r²SCAN with HSE06 band edges run on trigonal Ca3Cu2Zn2As4 [P-3m1], La dopant on a Ca site (LaCa), Wyckoff position 1a (0, 0, 0) finished: zero-phonon line for hole capture in charge state 0 = 0.35 eV, relaxation energy for hole capture in charge state 0 = 0.11 eV, PL peak position for radiative hole capture by the 0 charge state = 0.23 eV, photoluminescence linewidth at room temperature for recombination of a valence-band hole with the defect in charge state 0 = 0.18 eV
DFT (r2SCAN) run on orthorhombic YPt2Si(010) slab [Pnma], outermost layer YSi, subsurface Pt and, on the other side, outermost layer Pt, subsurface Pt finished: γ_avg = 1.85 J m⁻², half the trace of the mean surface stress tensor (tensile positive) = 0.2 N/m